Calculated properties

Formula, Case, Functional, Result
P21/c monoclinic phase of HfO2 with Mg dopants at 6.25% of cation sites and charge-neutralizing O vacancies at 3.12% of sites, "stress-free, one quasi-random Hf30Mg2O62 cell", r2SCAN+rVV10, calculated density 9.714 g/cm3; effective polar phonon frequency ω_eff 346 1/cm
monoclinic (P21/c) ZrO2 with Si on 6.25% of the cation sites, "clamped to the polar phase's (111) plane at +3% biaxial strain, in its own lowest orientation, one quasi-random Zr30Si2O64 cell", r2SCAN+rVV10, calculated density 5.780 g/cm3; effective polar phonon frequency ω_eff 321 1/cm
wurtzite AlN with La on 8.33% of the cation sites, "(0001) film at +2% biaxial strain, one quasi-random Al44La4N48 cell", r2SCAN+rVV10, calculated density 3.664 g/cm3; effective polar phonon frequency perpendicular to the c axis 562 1/cm; c-axis effective polar phonon wavenumber 510 1/cm
wurtzite GaN with Lu on 8.33% of the cation sites, "(0001) film at +2% biaxial strain, one quasi-random Ga44Lu4N48 cell", r2SCAN+rVV10, calculated density 6.395 g/cm3; effective polar phonon frequency perpendicular to the c axis 515 1/cm; c-axis effective polar phonon wavenumber 486 1/cm